Relaxed structures from a DFT study of W on Ge's site at the 30° Shockley partial in Ge (Fd-3m)

They can include metastable forms and reference structures, such as a clean host or a free molecule. Learned potentials proposed many of the starting structures, and made any amorphous part.

The defect in the dipole's cell (Ge575W, charge +2), relaxed in r2SCAN:
576
Lattice="21.4749 -19.7064 0.976 20.3655 19.7064 -0.8394 0 0 16.0607" pbc="T T T"
Ge 12.509 9.417 -0.337
Ge 28.774 10.251 -0.282
Ge 17.223 6.144 -0.164
Ge 26.5 6.96 -0.182
Ge 19.521 9.417 -0.156
Ge 26.473 9.413 -0.2
Ge 14.847 10.231 -0.222
Ge 21.841 10.232 -0.152
Ge 14.869 12.703 -0.207
Ge 24.161 13.512 -0.154
Ge 17.281 3.684 -0.09
Ge 24.261 3.682 -0.064
Ge 24.194 6.139 -0.132
Ge 19.544 6.956 -0.134
Ge 21.847 12.693 -0.126
Ge 17.207 13.514 -0.137
Ge 17.264 15.979 -0.063
Ge 24.199 15.972 -0.086
Ge 21.956 2.862 -0.042
Ge 19.604 16.805 -0.037
Ge 19.765 -0.412 0.097
Ge 26.93 -0.381 0.115
Ge 15.201 0.405 0.079
Ge 22.069 0.405 0.083
Ge 19.901 -2.868 0.201
Ge 12.933 -0.427 0.156
Ge 29.318 0.439 0.152
Ge 12.97 -2.898 0.287
Ge 26.931 -2.842 0.296
Ge 29.316 -6.97 0.432
Ge 10.745 -6.296 0.457
Ge 31.64 -6.13 0.529
Ge 10.738 -3.889 0.455
Ge 31.624 -3.648 0.478
Ge 8.409 -7.021 0.578
Ge 6.135 -2.893 0.691
Ge 33.981 -2.903 0.751
Ge 6.197 -0.407 0.867
Ge 3.936 0.429 0.968
Ge 33.915 -0.464 1.06
Ge 41.262 -0.427 1.112
Ge 38.971 0.427 1.143
Ge 4.229 2.886 1.203
Ge 6.598 3.686 1.279
Ge 6.646 6.153 1.371
Ge 34.569 3.796 1.457
Ge 34.591 6.238 1.524
Ge 32.287 2.904 1.611
Ge 8.995 6.935 1.583
Ge 11.343 10.26 1.644
Ge 13.71 6.134 1.747
Ge 29.967 7.004 1.674
Ge 29.947 9.447 1.697
Ge 9.595 -0.649 1.788
Ge 11.433 2.811 1.753
Ge 13.755 3.669 1.834
Ge 27.675 6.147 1.812
Ge 16.038 6.956 1.827
Ge 16.023 9.421 1.799
Ge 18.352 10.234 1.847
Ge 25.312 10.226 1.815
Ge 25.31 12.678 1.835
Ge 18.463 2.863 1.942
Ge 25.443 2.864 1.942
Ge 27.741 3.69 1.876
Ge 20.714 6.138 1.883
Ge 23.028 6.952 1.874
Ge 23 9.41 1.853
Ge 18.366 12.699 1.873
Ge 20.691 13.515 1.888
Ge 23.065 16.805 1.943
Ge 25.6 0.406 2.042
Ge 20.778 3.678 1.95
Ge 20.743 15.976 1.964
Ge 16.294 -0.417 2.138
Ge 23.288 -0.412 2.076
Ge 11.745 0.385 2.135
Ge 18.598 0.407 2.099
Ge 18.753 -16.807 2.192
Ge 21.08 -15.983 2.172
Ge 21.084 -3.683 2.217
Ge 16.427 -2.874 2.23
Ge 23.4 -2.87 2.226
Ge 21.139 -13.52 2.253
Ge 16.534 -12.674 2.298
Ge 23.467 -12.703 2.267
Ge 16.532 -10.223 2.331
Ge 23.492 -10.235 2.304
Ge 18.845 -9.412 2.295
Ge 18.823 -6.955 2.284
Ge 25.827 -6.944 2.334
Ge 14.175 -6.161 2.348
Ge 21.138 -6.142 2.276
Ge 14.131 -3.706 2.292
Ge 28.156 -3.625 2.335
Ge 30.711 -0.237 2.272
Ge 25.823 -9.418 2.35
Ge 28.16 -6.11 2.414
Ge 9.578 -3.005 2.428
Ge 30.494 -2.732 2.441
Ge 30.489 -10.286 2.515
Ge 11.897 -9.454 2.455
Ge 11.882 -7.015 2.477
Ge 32.825 -6.962 2.574
Ge 7.251 -6.216 2.603
Ge 7.272 -3.776 2.645
Ge 35.165 -6.154 2.753
Ge 35.184 -3.672 2.806
Ge 7.57 0.378 2.793
Ge 37.552 -2.903 2.914
W 32.981 0.901 2.851
Ge 2.818 -0.427 2.968
Ge 0.53 0.419 3.026
Ge 37.759 -0.431 3.101
Ge 35.489 0.488 3.26
Ge 7.799 2.824 3.27
Ge 35.652 2.977 3.481
Ge 10.174 6.078 3.626
Ge 33.43 7.01 3.561
Ge 10.171 3.582 3.686
Ge 31.129 3.793 3.663
Ge 31.111 6.23 3.67
Ge 12.509 6.933 3.728
Ge 12.51 9.418 3.68
Ge 28.789 10.239 3.728
Ge 26.512 6.963 3.825
Ge 26.479 9.417 3.811
Ge 14.843 10.245 3.789
Ge 14.856 12.723 3.805
Ge 14.951 2.854 3.886
Ge 28.88 2.864 3.895
Ge 17.275 3.676 3.927
Ge 24.267 3.679 3.941
Ge 17.217 6.138 3.851
Ge 24.204 6.139 3.879
Ge 19.54 6.953 3.881
Ge 19.52 9.415 3.857
Ge 21.841 10.232 3.861
Ge 21.853 12.694 3.885
Ge 17.196 13.524 3.876
Ge 24.172 13.513 3.857
Ge 24.22 15.974 3.922
Ge 29.011 0.393 3.997
Ge 21.961 2.863 3.967
Ge 17.241 15.991 3.954
Ge 19.581 16.809 3.975
Ge 19.809 -0.412 4.095
Ge 26.714 -0.413 4.088
Ge 15.079 0.401 4.125
Ge 22.114 0.405 4.076
Ge 22.215 -16.816 4.17
Ge 17.628 -15.965 4.228
Ge 24.555 -15.988 4.192
Ge 17.601 -3.691 4.237
Ge 19.908 -2.87 4.213
Ge 12.768 -0.452 4.232
Ge 17.666 -13.506 4.295
Ge 24.619 -13.524 4.279
Ge 19.986 -12.696 4.269
Ge 26.958 -12.716 4.343
Ge 19.998 -10.234 4.302
Ge 22.319 -9.423 4.307
Ge 15.348 -6.969 4.343
Ge 22.304 -6.961 4.293
Ge 24.627 -6.151 4.323
Ge 17.656 -6.148 4.293
Ge 24.58 -3.69 4.256
Ge 12.972 -2.9 4.309
Ge 26.899 -2.866 4.296
Ge 13.066 -10.262 4.43
Ge 26.987 -10.244 4.372
Ge 15.368 -9.422 4.35
Ge 29.335 -6.952 4.448
Ge 29.325 -9.436 4.494
Ge 10.699 -6.168 4.48
Ge 10.681 -3.705 4.486
Ge 31.678 -3.622 4.487
Ge 8.405 -7.019 4.593
Ge 31.672 -6.111 4.556
Ge 6.179 -2.925 4.696
Ge 6.394 -0.457 4.813
Ge 34.052 -2.881 4.853
Ge 4.088 0.408 4.929
Ge 41.164 -0.42 5.13
Ge 38.855 0.427 5.194
Ge 32.128 0.544 5.214
Ge 4.252 2.877 5.204
Ge 34.351 -0.451 5.254
Ge 6.613 3.679 5.273
Ge 6.656 6.15 5.375
Ge 34.557 3.814 5.524
Ge 32.278 2.971 5.645
Ge 34.575 6.245 5.566
Ge 9.001 6.936 5.592
Ge 29.967 6.991 5.718
Ge 29.947 9.438 5.722
Ge 11.345 10.26 5.662
Ge 11.404 2.793 5.783
Ge 13.7 6.121 5.767
Ge 27.667 6.154 5.832
Ge 16.031 6.949 5.84
Ge 16.02 9.419 5.808
Ge 25.311 10.221 5.828
Ge 13.739 3.65 5.854
Ge 27.715 3.699 5.888
Ge 20.717 6.137 5.894
Ge 23.031 6.951 5.883
Ge 23 9.408 5.865
Ge 18.351 10.232 5.858
Ge 18.368 12.697 5.879
Ge 25.305 12.674 5.855
Ge 20.694 13.516 5.896
Ge 23.072 16.807 5.943
Ge 18.469 2.862 5.953
Ge 25.423 2.865 5.963
Ge 20.781 3.678 5.961
Ge 20.747 15.978 5.964
Ge 16.331 -0.419 6.104
Ge 23.256 -0.415 6.115
Ge 30.102 -0.44 6.088
Ge 18.625 0.407 6.08
Ge 25.556 0.408 6.092
Ge 18.738 -16.811 6.215
Ge 21.068 -15.987 6.189
Ge 21.078 -3.686 6.235
Ge 16.431 -2.877 6.236
Ge 23.392 -2.873 6.242
Ge 21.13 -13.524 6.27
Ge 16.526 -12.677 6.321
Ge 23.457 -12.706 6.285
Ge 23.482 -10.242 6.319
Ge 18.841 -9.415 6.315
Ge 18.818 -6.958 6.305
Ge 25.804 -6.968 6.348
Ge 21.133 -6.146 6.294
Ge 14.136 -3.71 6.312
Ge 28.091 -3.687 6.348
Ge 11.579 0.359 6.258
Ge 16.527 -10.226 6.351
Ge 11.896 -9.461 6.442
Ge 25.812 -9.434 6.368
Ge 11.885 -7.022 6.439
Ge 14.18 -6.166 6.355
Ge 28.133 -6.154 6.428
Ge 30.426 -2.862 6.435
Ge 30.493 -10.284 6.529
Ge 32.836 -6.962 6.6
Ge 7.244 -6.222 6.622
Ge 9.547 -2.996 6.575
Ge 7.251 -3.784 6.694
Ge 35.177 -6.167 6.795
Ge 35.223 -3.695 6.879
Ge 2.87 -0.422 6.911
Ge 7.391 0.416 6.912
Ge 37.573 -2.887 6.956
Ge 0.573 0.418 6.976
Ge 9.529 -0.643 7.248
Ge 37.7 -0.413 7.206
Ge 35.406 0.492 7.34
Ge 7.764 2.847 7.302
Ge 35.656 2.951 7.493
Ge 10.165 6.083 7.645
Ge 33.423 7.033 7.596
Ge 10.153 3.59 7.707
Ge 31.145 3.719 7.721
Ge 31.131 6.178 7.706
Ge 12.505 6.932 7.744
Ge 12.513 9.414 7.695
Ge 28.775 10.244 7.737
Ge 26.5 6.96 7.845
Ge 26.472 9.413 7.828
Ge 14.851 10.228 7.807
Ge 14.877 12.698 7.825
Ge 14.967 2.852 7.898
Ge 28.863 2.896 7.907
Ge 17.284 3.682 7.939
Ge 17.225 6.142 7.863
Ge 24.194 6.139 7.895
Ge 19.547 6.955 7.894
Ge 19.522 9.417 7.87
Ge 21.841 10.231 7.875
Ge 21.846 12.693 7.9
Ge 17.213 13.514 7.889
Ge 24.161 13.512 7.873
Ge 24.197 15.972 7.939
Ge 21.95 2.861 7.985
Ge 24.254 3.681 7.962
Ge 17.276 15.977 7.966
Ge 19.613 16.806 7.99
Ge 19.765 -0.413 8.123
Ge 26.727 -0.417 8.116
Ge 15.206 0.403 8.11
Ge 22.069 0.403 8.106
Ge 29.01 0.445 8.082
Ge 22.227 -16.818 8.174
Ge 17.617 -15.971 8.248
Ge 24.565 -15.993 8.193
Ge 19.899 -2.871 8.23
Ge 12.937 -0.428 8.187
Ge 17.663 -13.512 8.315
Ge 24.625 -13.529 8.286
Ge 19.982 -12.7 8.286
Ge 19.998 -10.239 8.319
Ge 22.318 -9.425 8.324
Ge 22.303 -6.964 8.309
Ge 24.625 -6.153 8.34
Ge 17.645 -6.146 8.311
Ge 17.593 -3.688 8.254
Ge 24.571 -3.691 8.273
Ge 12.971 -2.899 8.317
Ge 26.892 -2.872 8.32
Ge 26.965 -12.726 8.353
Ge 26.988 -10.253 8.386
Ge 15.362 -9.422 8.37
Ge 15.337 -6.969 8.362
Ge 13.046 -10.229 8.454
Ge 29.325 -9.441 8.51
Ge 29.328 -6.957 8.467
Ge 10.746 -6.299 8.487
Ge 10.738 -3.891 8.484
Ge 31.664 -3.613 8.522
Ge 8.409 -7.026 8.602
Ge 31.664 -6.107 8.57
Ge 6.133 -2.893 8.716
Ge 34.035 -2.835 8.88
Ge 6.194 -0.407 8.887
Ge 3.933 0.43 8.984
Ge 41.277 -0.426 9.117
Ge 38.99 0.422 9.169
Ge 4.229 2.886 9.229
Ge 6.598 3.686 9.307
Ge 34.242 -0.383 9.353
Ge 6.647 6.154 9.401
Ge 34.557 3.782 9.544
Ge 34.583 6.221 9.577
Ge 8.996 6.935 9.613
Ge 29.954 7.021 9.711
Ge 29.941 9.46 9.726
Ge 11.346 10.259 9.674
Ge 9.592 -0.649 9.816
Ge 11.434 2.81 9.783
Ge 32.256 2.999 9.759
Ge 13.712 6.131 9.777
Ge 27.666 6.159 9.848
Ge 16.029 9.412 9.826
Ge 25.312 10.225 9.845
Ge 13.756 3.666 9.864
Ge 27.713 3.703 9.922
Ge 20.716 6.137 9.913
Ge 16.041 6.949 9.854
Ge 23.03 6.951 9.905
Ge 23 9.41 9.882
Ge 18.355 10.231 9.875
Ge 18.371 12.695 9.899
Ge 25.308 12.679 9.864
Ge 20.696 13.514 9.917
Ge 18.465 2.863 9.974
Ge 25.421 2.867 9.978
Ge 20.779 3.677 9.983
Ge 20.751 15.975 9.991
Ge 23.07 16.805 9.971
Ge 23.252 -0.416 10.122
Ge 30.089 -0.399 10.131
Ge 18.608 0.407 10.134
Ge 25.545 0.409 10.104
Ge 18.765 -16.813 10.222
Ge 21.085 -15.986 10.198
Ge 21.075 -3.687 10.25
Ge 16.302 -0.417 10.171
Ge 11.744 0.383 10.165
Ge 21.14 -13.524 10.282
Ge 16.526 -12.681 10.34
Ge 23.465 -12.709 10.297
Ge 23.484 -10.245 10.334
Ge 18.84 -9.416 10.329
Ge 18.818 -6.959 10.316
Ge 21.132 -6.146 10.308
Ge 14.132 -3.704 10.323
Ge 16.429 -2.874 10.261
Ge 23.388 -2.873 10.261
Ge 16.528 -10.229 10.367
Ge 25.813 -9.435 10.382
Ge 25.802 -6.969 10.364
Ge 14.175 -6.159 10.38
Ge 28.13 -6.152 10.447
Ge 28.087 -3.685 10.37
Ge 32.241 0.643 10.403
Ge 30.492 -10.285 10.546
Ge 11.894 -9.449 10.493
Ge 11.88 -7.01 10.51
Ge 9.576 -3.005 10.457
Ge 30.408 -2.831 10.456
Ge 32.841 -6.962 10.608
Ge 7.251 -6.217 10.627
Ge 7.27 -3.776 10.671
Ge 35.188 -6.171 10.795
Ge 7.563 0.377 10.82
Ge 35.236 -3.701 10.866
Ge 37.602 -2.899 10.954
Ge 2.828 -0.427 10.988
Ge 0.544 0.417 11.044
Ge 37.891 -0.441 11.17
Ge 35.639 0.405 11.266
Ge 7.796 2.823 11.299
Ge 35.702 2.888 11.483
Ge 33.432 7.02 11.605
Ge 10.169 3.58 11.716
Ge 31.106 3.888 11.732
Ge 10.173 6.075 11.656
Ge 31.096 6.297 11.724
Ge 12.512 9.412 11.709
Ge 12.509 6.929 11.757
Ge 26.476 9.421 11.845
Ge 14.851 10.224 11.818
Ge 28.783 10.249 11.76
Ge 14.873 12.693 11.834
Ge 14.952 2.854 11.917
Ge 28.879 2.892 11.926
Ge 17.218 6.138 11.883
Ge 24.202 6.14 11.915
Ge 19.541 6.953 11.912
Ge 26.508 6.966 11.866
Ge 19.522 9.416 11.888
Ge 21.842 10.232 11.892
Ge 21.854 12.695 11.916
Ge 17.208 13.509 11.908
Ge 24.172 13.513 11.889
Ge 21.96 2.863 12.005
Ge 17.276 3.676 11.959
Ge 24.264 3.681 11.985
Ge 17.267 15.971 11.986
Ge 24.22 15.975 11.954
Ge 19.601 16.804 12.01
Ge 19.815 -0.409 12.141
Ge 22.12 0.407 12.137
Ge 28.933 0.423 12.12
Ge 22.221 -16.818 12.198
Ge 24.558 -15.989 12.221
Ge 19.909 -2.868 12.249
Ge 26.666 -0.41 12.156
Ge 15.081 0.401 12.156
Ge 17.635 -15.976 12.253
Ge 17.675 -13.517 12.326
Ge 24.621 -13.526 12.309
Ge 19.989 -12.7 12.298
Ge 19.999 -10.238 12.333
Ge 22.319 -9.425 12.337
Ge 22.3 -6.963 12.325
Ge 17.658 -6.145 12.326
Ge 17.603 -3.689 12.27
Ge 24.571 -3.692 12.291
Ge 12.971 -2.898 12.339
Ge 26.886 -2.864 12.339
Ge 12.769 -0.451 12.261
Ge 26.96 -12.716 12.374
Ge 26.988 -10.245 12.403
Ge 15.371 -9.415 12.384
Ge 15.35 -6.964 12.375
Ge 24.622 -6.153 12.355
Ge 13.07 -10.254 12.466
Ge 29.326 -9.436 12.525
Ge 29.336 -6.953 12.479
Ge 10.696 -6.162 12.511
Ge 10.679 -3.7 12.516
Ge 31.686 -3.608 12.521
Ge 8.401 -7.01 12.623
Ge 31.674 -6.102 12.574
Ge 6.179 -2.927 12.726
Ge 6.39 -0.458 12.844
Ge 34.078 -2.856 12.866
Ge 4.083 0.406 12.963
Ge 32.333 0.627 12.972
Ge 41.234 -0.43 13.175
Ge 38.954 0.416 13.233
Ge 4.251 2.876 13.237
Ge 34.481 -0.426 13.255
Ge 6.611 3.677 13.305
Ge 6.655 6.148 13.406
Ge 34.596 3.774 13.517
Ge 32.303 2.989 13.629
Ge 34.6 6.215 13.582
Ge 9 6.934 13.622
Ge 11.343 10.26 13.686
Ge 11.402 2.793 13.813
Ge 13.7 6.121 13.797
Ge 29.955 7.032 13.764
Ge 16.022 9.414 13.843
Ge 29.941 9.467 13.76
Ge 13.738 3.65 13.885
Ge 27.726 3.697 13.937
Ge 20.716 6.139 13.927
Ge 27.67 6.156 13.871
Ge 16.031 6.946 13.873
Ge 23.029 6.953 13.918
Ge 22.999 9.41 13.898
Ge 18.352 10.229 13.892
Ge 25.31 10.224 13.863
Ge 18.371 12.693 13.916
Ge 25.304 12.676 13.888
Ge 20.697 13.513 13.931
Ge 18.469 2.865 13.987
Ge 25.435 2.865 14.002
Ge 20.781 3.68 13.997
Ge 20.752 15.975 14.003
Ge 23.076 16.807 13.98
Ge 16.329 -0.417 14.136
Ge 30.312 -0.344 14.054
Ge 18.622 0.409 14.118
Ge 18.76 -16.819 14.241
Ge 21.08 -15.985 14.219
Ge 23.288 -0.409 14.18
Ge 25.601 0.412 14.191
Ge 21.138 -13.523 14.3
Ge 16.536 -12.676 14.346
Ge 23.462 -12.702 14.315
Ge 23.487 -10.238 14.349
Ge 18.845 -9.412 14.345
Ge 18.822 -6.955 14.336
Ge 21.137 -6.141 14.327
Ge 14.136 -3.706 14.343
Ge 21.084 -3.682 14.269
Ge 16.431 -2.874 14.267
Ge 23.4 -2.867 14.283
Ge 11.576 0.359 14.287
Ge 16.533 -10.224 14.38
Ge 25.816 -9.426 14.398
Ge 25.813 -6.957 14.377
Ge 14.18 -6.16 14.385
Ge 28.114 -3.66 14.377
Ge 30.444 -2.802 14.448
Ge 11.896 -9.449 14.472
Ge 11.885 -7.013 14.469
Ge 28.143 -6.135 14.455
Ge 30.491 -10.287 14.559
Ge 32.832 -6.963 14.622
Ge 9.546 -2.994 14.607
Ge 7.243 -6.221 14.657
Ge 7.25 -3.783 14.727
Ge 35.183 -6.19 14.806
Ge 35.23 -3.729 14.865
Ge 7.386 0.415 14.946
Ge 37.583 -2.902 14.972
Ge 2.881 -0.424 14.96
Ge 0.587 0.415 15.034
Ge 37.772 -0.434 15.215
Ge 9.526 -0.642 15.28
Ge 7.762 2.847 15.334
Ge 35.479 0.401 15.374
Ge 35.673 2.88 15.496
Ge 33.438 7.037 15.601
Ge 10.152 3.589 15.738
Ge 31.165 3.741 15.698
Ge 10.164 6.082 15.675
Ge 31.147 6.193 15.717
Ge 12.503 6.933 15.774
Ge 14.965 2.853 15.929
Ge 28.909 2.862 15.93
Ge 22.227 -16.818 16.211
Ge 24.565 -15.993 16.227
Ge 17.615 -15.984 16.266
Ge 17.667 -13.521 16.338
Ge 24.624 -13.53 16.318
Ge 19.985 -12.7 16.315
Ge 20.004 -10.236 16.348
Ge 22.317 -6.954 16.34
Ge 17.648 -6.142 16.34
Ge 17.595 -3.685 16.285
Ge 24.603 -3.671 16.306
Ge 26.962 -12.729 16.384
Ge 26.984 -10.257 16.416
Ge 15.367 -9.415 16.396
Ge 22.325 -9.418 16.354
Ge 15.339 -6.964 16.391
Ge 24.642 -6.136 16.371
Ge 13.055 -10.226 16.474
Ge 29.317 -9.449 16.539
